* intermetallic Zr₂Pt₂AlBi (I-42d, #122): PET-OMat-S+D3(BJ) (machine-learned potential) stiffness matrix element C44 67.50 GPa, ν (Hill average) 0.301, longitudinal acoustic velocity (polycrystalline average) 4.610 km s⁻¹, polycrystalline shear wave velocity 2.459 km s⁻¹, elastic Debye temperature θ$_{D}$ 296.3 K
* ordered NbPtSe$_{1.5}$S$_{0.5}$Te$_{2}$, 2D slab: rSCAN (remark: doubtful: it includes the strain energy of another functional's geometry) ΔE$_{mix}$ vs. isostructural 2D NbPtSe$_{2}$Te$_{2}$ and 2D NbPtS$_{2}$Te$_{2}$ -5.604 meV atom⁻¹
* KTlPb$_{2}$Br$_{6}$ (R3, rhombohedral), substitutional tellurium impurity at the bromine site (site 1 of 2), 1 in 18: DFT-HSE06 theoretical widest DOS gap near the Fermi level E$_{F}$ 1.825 eV, theoretical gap between the highest occupied and lowest unoccupied levels 0.977 eV, net μ$_{spin}$ per cell 1 μ_B, maximum atom-resolved spin moment 0.540 μ_B
* NiNb$_{2}$S$_{4}$Te$_{2}$ (C2/m, monoclinic): rVV10 cell volume per atom 22.0 Å³/atom